Computed values

| crystal | symmetry | functional | formation energy [eV/atom] |
|---|---|---|---|
| ordered Cd0.75Zn0.25S | P-43m, #215 | LDA | -0.7 |